We ran r2SCAN on tetragonal Bi2CaO4 (#139) and found that its separation ΔE between the top valence band and the next lower band at the hole band edge is 0.27 eV, its minimum energy separation to the next conduction band for states near the CBM is 3.05 eV and its smallest energy separation to the next band among states near the valence band maximum is 0.22 eV.

We ran r²SCAN+rVV10 on orthorhombic SnLiI3 (#44) and found that its separation ΔE between the top valence band and the next lower band at the hole band edge is 1.29 eV, its minimum energy separation to the next conduction band for states near the CBM is 1.20 eV and its smallest energy separation to the next band among states near the valence band maximum is 1.14 eV.

We ran r²SCAN+rVV10 on tetragonal Hg2RbAsBr2 (#115) and found that its separation ΔE between the top valence band and the next lower band at the hole band edge is 0.93 eV, its minimum energy separation to the next conduction band for states near the CBM is 2.17 eV, its smallest energy separation to the next band among states near the valence band maximum is 0.56 eV, its magnitude of the exchange splitting of the conduction band edge is 0.00 eV and its depth of the highest opposite-spin valence state below the valence band maximum is 0.00 eV.

We ran r2SCAN on orthorhombic SnCaI4 (#51) and found that its separation ΔE between the top valence band and the next lower band at the hole band edge is 0.37 eV, its minimum energy separation to the next conduction band for states near the CBM is 1.34 eV, its smallest energy separation to the next band among states near the valence band maximum is 0.25 eV and its r²SCAN mean in-plane hole mass is 0.49 m_e.

We ran r2SCAN on Li2BaTa2O7 (I4/mmm) and found that its separation ΔE between the top valence band and the next lower band at the hole band edge is 0.10 eV, its minimum energy separation to the next conduction band for states near the CBM is 0.07 eV and its smallest energy separation to the next band among states near the valence band maximum is 0.00 eV.

When dolomite-type barium titanium borate is calculated with r2SCAN, the separation ΔE between the top valence band and the next lower band at the hole band edge is 0.38 eV, the minimum energy separation to the next conduction band for states near the CBM is 0.25 eV, the smallest energy separation to the next band among states near the valence band maximum is 0.23 eV, the magnitude of the exchange splitting of the conduction band edge is 0.00 eV, the depth of the highest opposite-spin valence state below the valence band maximum is 0.00 eV and the average effective mass of the heavier carrier is 2.65 m_e.

When monoclinic CrAgGeS4 (#6) is calculated with r2SCAN, the separation ΔE between the top valence band and the next lower band at the hole band edge is 0.18 eV, the minimum energy separation to the next conduction band for states near the CBM is 0.89 eV and the smallest energy separation to the next band among states near the valence band maximum is 0.18 eV.

When BaSnV2O8 (C2/m) is calculated with r2SCAN, the separation ΔE between the top valence band and the next lower band at the hole band edge is 0.23 eV, the minimum energy separation to the next conduction band for states near the CBM is 0.38 eV and the smallest energy separation to the next band among states near the valence band maximum is 0.09 eV.